According to HISS, a regular Hf-O bond near the interface of amorphous HfO2 on amorphous InGa3Zn2O8 (3.0 Å into the amorphous HfO2 from interface 1, total charge 0, reaction: Hf-O + H2O → Hf-OH + H-O) (remark: one path at one site in one model; an end point may not be fully relaxed; may include a change elsewhere in the stack; the products have a lower arrangement; not checked against measurements) has an E_FS relative to neutral site + H2O(g) of 0.39 eV.